YInSeS2 (Cm) by HSE06+D3 -> ΔE_mix vs. P3m1 YInSe3 and P3m1 YInS3 31.59 meV per atom